crystal  space group  method  ΔE to next VB (same spin) [eV]
Na₃USe₄  Cmmm, no. 65  r2SCAN+rVV10  0.00
Tl₃Nd₃NpS₈  R-3m, no. 166  r2SCAN+rVV10  0.12